Calculated properties

gas-phase dissociation Sn(OH)(Me-amd)⁺ → Sn(Me-amd)⁺ + OH, Me-amd: N,N'-dimethylacetamidinato / ωB97M-V//ωB97X-D3(BJ) (remark: not checked against measurements) / dissociation energy at 0 K: 2.12 eV
gas-phase dissociation WO2(NMe2)⁺ → WO2 + NMe2⁺ / ωB97M-V//ωB97X-D3(BJ) (remark: not checked against measurements; spin-contaminated; a ground state's spin is unsure; the ion is taken intact, though it has a lower isomer) / dissociation energy at 0 K: 4.88 eV
the gas-phase dissociation InH2(NEtMe)⁺ → InH(NEtMe) + H⁺ / ωB97M-V//ωB97X-D3(BJ) (remark: not checked against measurements) / dissociation energy at 0 K: 9.24 eV
the gas-phase dissociation Ta(O)Me2⁻ → TaMe2 + O⁻ / ωB97M-V//ωB97X-D3(BJ) (remark: not checked against measurements) / dissociation energy at 0 K: 7.73 eV
gas-phase H-loss channel [W(O)H]⁺ → [WO]⁺ + H / ωB97M-V//ωB97X-D3(BJ) (remark: not checked against measurements) / dissociation energy at 0 K: 2.80 eV
gas-phase dissociation WF5(OtBu)⁺ → WF4(OtBu)⁺ (as loosely held pieces) + F / ωB97M-V//ωB97X-D3(BJ) (remark: not checked against measurements; the ion is at best metastable) / dissociation energy at 0 K: 1.62 eV
gas-phase dissociation CNMe⁺ → CN⁺ + CH3, parent molecule: methyl isocyanide / ωB97M-V//ωB97X-D3(BJ) (remark: not checked against measurements) / dissociation energy at 0 K: 6.97 eV
gas-phase bond cleavage in InH(NH$_2$)⁻ yielding In(NH$_2$) + H⁻ / ωB97M-V//ωB97X-D3(BJ) (remark: not checked against measurements; a structure keeps a stray imaginary mode) / dissociation energy at 0 K: 1.85 eV
the gas-phase dissociation Ru(C4H6)⁺ → Ru + 1,3-C4H6⁺, ligand: butadiene / ωB97M-V//ωB97X-D3(BJ) (remark: not checked against measurements; unsure, as CCSD(T) disagrees; an atom's spin-orbit lowering may be too small) / dissociation energy at 0 K: 4.76 eV
gas-phase dissociation pyrazine⁻ → C4H3N2 (SMILES [c]1cnccn1) + H⁻ / ωB97M-V//ωB97X-D3(BJ) (remark: not checked against measurements; more diffuse functions might bind the anion more; the ion is at best metastable) / dissociation energy at 0 K: 3.83 eV
gas-phase dissociation (CH2SiCl2)2⁺ → C2H3Cl4Si2 (SMILES Cl[Si]1(Cl)[CH][Si](Cl)(Cl)C1) + H⁺, parent molecule: 1,1,3,3-tetrachloro-1,3-disilacyclobutane / ωB97M-V//ωB97X-D3(BJ) (remark: not checked against measurements) / dissociation energy at 0 K: 7.96 eV
gas-phase dissociation SbH2(OiPr)⁺ → SbH2 + OiPr⁺ (rearranged) / ωB97M-V//ωB97X-D3(BJ) (remark: not checked against measurements; the ion is at best metastable) / dissociation energy at 0 K: -0.48 eV
gas-phase bond cleavage in NbO$_2$(OH)⁻ yielding NbO(OH) + O⁻ / ωB97M-V//ωB97X-D3(BJ) (remark: not checked against measurements) / dissociation energy at 0 K: 7.21 eV
gas-phase unimolecular decomposition of the TiOF$_2$ cation to TiOF + F⁺ / ωB97M-V//ωB97X-D3(BJ) (remark: not checked against measurements) / dissociation energy at 0 K: 12.14 eV
gas-phase bond cleavage in SnH$_3$(NCO)⁻ yielding SnH$_2$(NCO) + H⁻ / ωB97M-V//ωB97X-D3(BJ) (remark: not checked against measurements) / dissociation energy at 0 K: 2.92 eV
gas-phase dissociation 2-C5F8⁻ → CF3CCCF2CF2 + F⁻, parent molecule: octafluoro-2-pentyne / ωB97M-V//ωB97X-D3(BJ) (remark: not checked against measurements) / dissociation energy at 0 K: 3.06 eV
F atom loss from gas-phase MoF$_5$(NCO)⁻ to give MoF$_4$(NCO)⁻ / ωB97M-V//ωB97X-D3(BJ) (remark: not checked against measurements; far from the other functionals; a structure keeps a stray imaginary mode) / dissociation energy at 0 K: 4.13 eV
gas-phase dissociation Ru(EtCp)Et⁺ → RuEt + EtCp⁺ / ωB97M-V//ωB97X-D3(BJ) (remark: not checked against measurements; a species has a lower, rearranged form; a ground state's spin is unsure) / dissociation energy at 0 K: 5.79 eV
gas-phase dissociation GaMe2Et⁻ → GaMeEt⁻ + CH3 / ωB97M-V//ωB97X-D3(BJ) (remark: not checked against measurements; the ion is at best metastable) / dissociation energy at 0 K: 2.03 eV
gas-phase dissociation GeCl2(OiPr)⁺ → GeCl(OiPr) + Cl⁺ / ωB97M-V//ωB97X-D3(BJ) (remark: not checked against measurements; the ion is at best metastable) / dissociation energy at 0 K: 6.96 eV
gas-phase Br-loss channel [HfCl$_2$Br]⁺ → [HfCl$_2$]⁺ + Br / ωB97M-V//ωB97X-D3(BJ) (remark: not checked against measurements) / dissociation energy at 0 K: 4.22 eV
the gas-phase dissociation Si(iBu)F3⁻ → SiF3⁻ + iBu / ωB97M-V//ωB97X-D3(BJ) (remark: not checked against measurements; the ion is at best metastable; a dipole-bound anion wouldn't show in this basis) / dissociation energy at 0 K: 0.89 eV
gas-phase dissociation SnF4(OMe2)⁺ (in loosely held pieces) → SnF3(OMe2)⁺ + F / ωB97M-V//ωB97X-D3(BJ) (remark: not checked against measurements) / dissociation energy at 0 K: 2.08 eV
gas-phase dissociation Si2H5(NiPr2)⁻ → SiH3SiHN(CH(CH3)2)2⁻ + H, parent molecule: (diisopropylamino)disilane / ωB97M-V//ωB97X-D3(BJ) (remark: not checked against measurements; the ion is at best metastable) / dissociation energy at 0 K: 1.46 eV